Computed values

Crystal; Symmetry; Method; Remark; Result
CaLaCuSe2S; Cmcm; r2SCAN + spin-orbit coupling; -; n_i(900 K) 3e+16 per cm³
orthorhombic Hg2AgBS4; Pmn2_1; r2SCAN + spin-orbit coupling; The undoped crystal's own electrons and holes change the coefficient by 10 μV/K or more up to 10¹⁸ per cm³ at 900 K, and the second set's often at heavier doping and lower temperature too. Those values hang on the gap, and on giving electrons and holes the same relaxation time. r2SCAN usually makes a gap too narrow. HSE06 gives these bands a gap of 1.63 eV; "n_i(600 K) 2.5e+15 per cm³; n_i(900 K) 1.3e+17 per cm³"
monoclinic MoV2O8; C2/m; r2SCAN + spin-orbit coupling; The undoped crystal's own electrons and holes change the coefficient by 10 μV/K or more up to 10²⁰ per cm³ at 300 K, up to 10²¹ at 600 K and up to 10²¹ at 900 K, and the second set's often at heavier doping and lower temperature too. Those values, of which some even have their sign reversed, hang on the gap, and on giving electrons and holes the same relaxation time. r2SCAN usually makes a gap too narrow. HSE06 gives these bands a gap of 0.82 eV; "n_i(300 K) 6.8e+18 per cm³; n_i(600 K) 4e+19 per cm³; n_i(900 K) 8.6e+19 per cm³"
orthorhombic Y2Se3; Fddd; HSE06 + spin-orbit coupling; -; n_i(900 K) 5.3e+14 per cm³
NaPt3O4; Pm-3n; r2SCAN + spin-orbit coupling; The undoped crystal's own electrons and holes change the coefficient by 10 μV/K or more up to 10²¹ per cm³ at 300 K, up to 10²¹ at 600 K and up to 10²¹ at 900 K, and the second set's often at heavier doping and lower temperature too. Those values hang on the overlap, and on giving electrons and holes the same relaxation time. r2SCAN can close a real gap; "n_i(300 K) 3.2e+21 per cm³; n_i(600 K) 3.2e+21 per cm³; n_i(900 K) 3.3e+21 per cm³"
monoclinic PtGe2Te2Se2; C2/m; r2SCAN + spin-orbit coupling; The undoped crystal's own electrons and holes change the coefficient by 10 μV/K or more up to 10¹⁸ per cm³ at 300 K, up to 10¹⁹ at 600 K and up to 10²⁰ at 900 K, and the second set's often at heavier doping and lower temperature too. Those values, of which some even have their sign reversed, hang on the gap, and on giving electrons and holes the same relaxation time. r2SCAN usually makes a gap too narrow. HSE06 gives these bands a gap of 0.40 eV; "n_i(300 K) 4.1e+17 per cm³; n_i(600 K) 7.1e+18 per cm³; n_i(900 K) 3.3e+19 per cm³"
tetragonal HgAg2SiSe4; I-42m; HSE06 + spin-orbit coupling; -; "n_i(600 K) 3.1e+15 per cm³; n_i(900 K) 1.3e+17 per cm³"
tetragonal ordered In0.5Ga0.5As; I-42d; HSE06 + spin-orbit coupling; -; "n_i(600 K) 2.3e+15 per cm³; n_i(900 K) 6.6e+16 per cm³"
tetragonal PrTeCl; P4/nmm; HSE; -; "n_i(600 K) 2.2e+15 per cm³; n_i(900 K) 1.1e+17 per cm³"
tetragonal GaZn2CuTe4; I-42m; HSE06 + spin-orbit coupling; -; n_i(900 K) 3.6e+15 per cm³
hexagonal Zn2CuCa2P3; P6_3/mmc; r2SCAN + spin-orbit coupling; The undoped crystal's own electrons and holes change the coefficient by 10 μV/K or more up to 10¹⁹ per cm³ at 600 K and up to 10¹⁹ at 900 K, and the second set's often at heavier doping and lower temperature too. Those values hang on the gap, and on giving electrons and holes the same relaxation time. r2SCAN usually makes a gap too narrow. HSE06 gives these bands a gap of 0.88 eV; "n_i(300 K) 7.1e+15 per cm³; n_i(600 K) 1.4e+18 per cm³; n_i(900 K) 1.1e+19 per cm³"
LaP7; P21/c; r2SCAN + spin-orbit coupling; The undoped crystal's own electrons and holes change the coefficient by 10 μV/K or more up to 10¹⁹ per cm³ at 900 K, and the second set's often at heavier doping and lower temperature too. Those values hang on the gap, and on giving electrons and holes the same relaxation time. r2SCAN usually makes a gap too narrow. HSE06 gives these bands a gap of 1.43 eV; "n_i(600 K) 1.2e+16 per cm³; n_i(900 K) 6.6e+17 per cm³"
orthorhombic SnAg2SeS2; Cmc2_1; r2SCAN + spin-orbit coupling; The undoped crystal's own electrons and holes change the coefficient by 10 μV/K or more up to 10¹⁹ per cm³ at 600 K and up to 10²⁰ at 900 K, and the second set's often at heavier doping and lower temperature too. Those values, of which some even have their sign reversed, hang on the gap, and on giving electrons and holes the same relaxation time. r2SCAN usually makes a gap too narrow. HSE06 gives these bands a gap of 1.04 eV; "n_i(300 K) 1.4e+15 per cm³; n_i(600 K) 3.9e+17 per cm³; n_i(900 K) 3.3e+18 per cm³"
Mo3Se4S2; P3m1; HSE06 + spin-orbit coupling; -; "n_i(600 K) 3.4e+16 per cm³; n_i(900 K) 8.4e+17 per cm³"
orthorhombic Ag2O3; Fdd2; r2SCAN + spin-orbit coupling; The undoped crystal's own electrons and holes change the coefficient by 10 μV/K or more up to 10¹⁹ per cm³ at 600 K and up to 10²⁰ at 900 K, and the second set's often at heavier doping and lower temperature too. Those values, of which some even have their sign reversed, hang on the gap, and on giving electrons and holes the same relaxation time. r2SCAN usually makes a gap too narrow. HSE06 gives these bands a gap of 1.71 eV; "n_i(600 K) 7.2e+17 per cm³; n_i(900 K) 1.4e+19 per cm³"
monoclinic NbSb2; C2/m; HSE06 + spin-orbit coupling; -; "n_i(300 K) 9.8e+19 per cm³; n_i(600 K) 1.5e+20 per cm³; n_i(900 K) 2.2e+20 per cm³"